First-principles data

When hexagonal Nb2NiAl3 (P63/mmc, #194) (+2.4% (10-10) biaxial strain) is calculated with AM05, the electronic density of states near the Fermi level (within about 0.4 eV) is 0.544 states/eV per atom. When tetragonal Zr4Ni4LiAg (P4/m, #83) is calculated with r2SCAN meta-GGA, the electronic density of states near the Fermi level (within about 0.4 eV) is 0.694 states/eV per atom. When monoclinic TiTa2WS8 (P2/m, #10) is calculated with HSE06+D3(BJ), the electronic density of states near the Fermi level (within about 0.4 eV) is 0.346 states/eV per atom. We ran N12 on trigonal Mo5SSe4Te5 (P3m1, #156) (remark: doubtful: the average over energy may be far from the value at the Fermi level itself, and can even change the other way) and found that its electronic density of states near the Fermi level (within about 0.4 eV) is 0.576 states/eV per atom. We ran DFT-LDA on orthorhombic Mg3PdAu5Zn3 (Imm2, #44) and found that its electronic density of states near the Fermi level (within about 0.4 eV) is 0.254 states/eV per atom. We ran HSE06 hybrid DFT on tetragonal CrPd8 (I4/mmm, #139) ((110)-layered antiferromagnetic order) and found that its electronic density of states near the Fermi level (within about 0.4 eV) is 0.673 states/eV per atom and its maximum site-projected spin moment is 3.476 Bohr magnetons. We ran GGA-PBEsol on monoclinic Mn3Pd7 (C2/m, #12) ((010)-layered antiferromagnetic order) and found that its electronic density of states near the Fermi level (within about 0.4 eV) is 0.770 states/eV per atom and its maximum site-projected spin moment is 3.834 Bohr magnetons. We ran r2SCAN meta-GGA on monoclinic Ca2CoAu3 (C2/m, #12) and found that its electronic density of states near the Fermi level (within about 0.4 eV) is 0.498 states/eV per atom, its Hill shear modulus is 31.03 GPa, its Young's modulus (Voigt–Reuss–Hill average) is 82.89 GPa, its largest normal-mode wavenumber at the simulation cell's Brillouin-zone center is 218.9 1/cm, its maximum site-projected spin moment is 1.950 Bohr magnetons and its ν_VRH is 0.336.